Computed values

With LAK on r²SCAN geometries, we obtain for an O atom (bonded to 1 In and 2 Ga; 3.01 Å from the defect) at an O vacancy holding one H (charge -1; as H on metal; the missing O was bonded to 3 In; nearest metals In at 1.4 Å, In at 2.1 Å, In at 2.3 Å, Zn at 2.9 Å and Zn at 3.3 Å) in amorphous 4:2:3 indium-gallium-zinc oxide (remark: such values missed their lab check; a learned potential made the glass; it may ionize in a larger cell; metals trap two of the electrons, and in HSE06 such forms are almost never as stable as charge +1) a ¹⁷O quadrupolar coupling constant C_Q of 5.08 MHz.
Calculations on the reaction O-AlBr2* + H → O-AlBr* + HBr (ligand's removal by a hydrogen atom; following O-H* + AlBr3 → O-AlBr2* + HBr; the grafted Al is bonded to one O and one OH of the surface) on α-cristobalite SiO$_{2}$(101) with a single-silanol density of 4.9 nm⁻² (1.63 nm² supercell) with r²SCAN+rVV10 (remark: no other adsorption site was searched) yield a zero-point energy correction to the adsorption energy before reaction of 0.04 eV.
Calculations on a surface Si atom (bonded to 2 F and 2 Si; 1.5 Å below the adsorbate-free surface's top heavy atom) beside reacted GaMe3 (split into C2H6Ga (on Si) and CH3 (on Si)) on F/Si(100)-(2×1) (1 ML, one F per dimer atom) (0.85 nm⁻² coverage) with HSE06 ΔSCF on r²SCAN+rVV10 geometries (remark: its lab check passed, but had no case like this; other products may be lower) yield a binding energy E$_{b}$ of the silicon 2p3/2 level with respect to the vacuum level of the surface without adsorbates (calibrated to one measured line) of 108.27 eV and a XPS chemical shift of Si 2p3/2 from the substrate component of 2.55 eV.
With PBEsol ΔSCF on r²SCAN+rVV10 geometries, we obtain for an I atom (bonded to 2 Ni and Al of the surface) of reacted HI (split into I (on Al and Ni) and H (on Ni)) on bare NiAl(110) surface (1.08 nm⁻² coverage) (remark: not checked against measurements; other products may be lower) an I 3d5/2 binding energy shift relative to I bonded to H in gas-phase HI (work function of the adsorbate-free surface added) of -2.85 eV.
With CCSD(T)//ωB97X-D3(BJ), we obtain for the reaction HfOF(g) + e⁻ → HfF(g) + O⁻(g) (remark: not checked against measurements) a thermochemical reaction threshold ΔE(0 K) of 5.81 eV.
Calculations on the reaction of adsorbed NH with adsorbed O to form adsorbed OH and adsorbed N on ruthenium (10$\bar{1}$1) with rev-vdW-DF2 (remark: not checked against measurements) yield a Δ$_{r}$E for separately adsorbed species of 0.56 eV.
With DD-PBE0 on HSE06 geometries, we obtain for Al on Hf's site in monoclinic HfO2 (space group P21/c) (charge +1, spin 1, about C1 symmetry, nucleus: O with 3 Hf at 2.03 to 2.18 Å, 2.71 Å from the atom with the most spin) (remark: a lower, rearranged state exists; the sign means little, as η is near 1) an eQV_zz/h at the ¹⁷O nucleus of 1.27 MHz.
Calculations on a Ru atom (in O3Ru; bonded to 3 O, and to Ir of the surface) of reacted RuO4 (split into O3Ru (on Ir) and O (on Ir)) on clean Ir(111) (0.98 nm⁻² coverage) with r²SCAN ΔSCF on r²SCAN+rVV10 geometries (remark: its lab check passed, but had no case like this; its calibration, in a metal, may not carry over; other products may be lower; less sure for a transition metal in a compound) yield a Ru 3d5/2 binding energy (referenced to the Fermi level, calibrated to one measured line) of 281.93 eV.
With rev-vdW-DF2, we obtain for O on Sb's site in free-standing monolayer antimonene (buckled honeycomb) (remark: depends on the cell's size; not checked against measurements) a neutral-state formation energy with gaseous O$_{2}$ and solid antimony as the reference phases of -0.71 eV and a formation energy when neutral (with Sb from the monolayer itself and the rest from the elements) of -0.51 eV.
With r²SCAN+rVV10, we obtain for the ligand transfer Cl* + Zn(C2H5)2 → C2H5* + ZnCl(C2H5), which hands C2H5 to a top Co atom (originally bonded to 5 Cl) on CoCl2(10-14) (1.49 nm² cell) a carbon-cobalt distance in the transition-state geometry, for the bond that forms of 2.11 angstrom, a zinc-chlorine distance in the transition-state geometry, for the bond that forms of 2.54 angstrom, a zinc-carbon distance in the transition-state geometry, for the bond that breaks of 2.18 angstrom, a chlorine-cobalt distance in the transition-state geometry, for the bond that breaks of 2.69 angstrom and a lower-bound estimate of the imaginary harmonic frequency at the transition state of 187 cm-1.
With r²SCAN on HSE06 geometries, we obtain for the O$_{i}$-O$_{i}$ complex in 4H-silicon carbide (space group No. 186) (4H polytype, charge +1, spin 1/2, about Cs symmetry, nucleus: C with 4 Si at 1.86 to 1.93 Å, 2.93 Å from the atom with the most spin) (remark: this charge is never the stable one) a N↑ − N↓ in the atom's Voronoi cell of 0.023 electrons.
With r2SCAN, we obtain for C$_{i}$ in BN (boron nitride) (space group No. 216) (defect charge +1, spin magnetic moment 1 μ$_{B}$) an on-site force constant of C along the softest direction of 20.1 eV/Å², a middle eigenvalue of the on-site force-constant matrix of C of 41.1 eV/Å² and a C self-force constant along the stiffest principal axis of 88.3 eV/Å².